At the r2SCAN+rVV10 level, In7FeP8 in P-4m2 (far pair) shows a net spin moment of the cell of 9.996 μB and a largest spin moment on one atom of 3.599 μB.
At the DFT (r2SCAN) level, a (10-10)-oriented surface of Ru5Rh in R32 (4.0 Å thick layer) shows a surface energy of 3.2 J/m².
At the revTPSS level, a (11-20)-oriented surface of Ge2STe in R3m (4.0 Å thick layer) (remark: doubtful: it includes the strain energy of another functional's geometry) shows a surface energy of 0.2 J/m².
According to PBEsol0, zinc-blende MgS has a longitudinal speed of sound in a polycrystal of 6.506 km/s, a transverse speed of sound in a polycrystal of 3.087 km/s and an elastic Debye temperature of 367.7 K.